At the PBEsol level, NbW4CrN6 (P-6m2) (spins ferromagnetic) shows an elastic stiffness coefficient c13 of 222.4 GPa, an elastic stiffness coefficient c33 of 787.4 GPa, an elastic stiffness coefficient c44 of 124.2 GPa, a largest local magnetic moment (spin contribution) of 0.401 μB, a Poisson's ratio (Hill) of 0.283 and a longitudinal acoustic velocity (polycrystalline average) of 6.684 km s⁻¹.
At the SevenNet-0 (machine-learned potential) level, Ag3AuHg2O8 (P-1) (+1% uniaxial strain along [100]) shows a volume of 14 Å3/atom.
According to LDA, ordered AlP0.2As0.8 (Imm2) (remark: doubtful: it includes the strain energy of another functional's geometry) has a formation enthalpy of -0.5 eV per atom.
According to MN15-L, Ti4VSn3 (I4/mmm) has a net magnetic moment μ of 0.0 μB/atom.
According to PBEsol+SOC, langasite-type Sr3Fe3Si2SbO14 (spins up-up-down) has a net magnetic moment μ of 0.2 μB/atom.
According to PBEsol+DMFT, Pb2VMo2Se10 (P-3m1) (on the lattice of Sn2VMo2Se10) has a largest lasting magnetic moment of any d shell in the paramagnetic regime of 1.486 μB, a largest instantaneous d-shell magnetic moment of 2.216 μB and a quasiparticle mass enhancement factor m*/m_b of 1.594.
According to r2SCAN, ZnSiO3 (zinc metasilicate) (Ibam) (+2% uniaxial strain along [001], other dimensions held) (remark: without LO-TO splitting) has an ω_max(Γ) of 1070 cm⁻¹.
According to WC, LiZrPt2 (P4/mmm) (on the lattice of LiNbPt2) (remark: doubtful) has a ⟨v_F⟩ of 5.855 10⁵ m/s.
According to HSE06, A15 V3Pd (Pm-3n) has a mean density of states in a window of roughly ±0.2 eV centred on E_F of 1.131 states/eV per atom.
According to PBEsol, Ti2NbCrC3 (Cm) has a mean density of states in a window of roughly ±0.2 eV centred on E_F of 0.535 states/eV per atom.
According to SevenNet-0 (machine-learned potential), Ca2N2S (C2/c) (remark: doubtful) has a modulus of rigidity (Hill average) of 33.56 GPa, an E_Hill of 86.97 GPa, a Poisson's ratio (Hill) of 0.296, a longitudinal acoustic velocity (polycrystalline average) of 6.610 km s⁻¹, a transverse wave speed c_T in a polycrystalline solid of 3.560 km s⁻¹ and a Debye temperature derived from elastic moduli of 455.0 K.
According to HSE06, LaCrCl2F4 (I4/mmm) (spins alternating (101) planes) (remark: doubtful: it includes the strain energy of another functional's geometry) has an energy difference ΔE relative to the ferromagnetically initialised solution of -0.43 meV per Cr atom.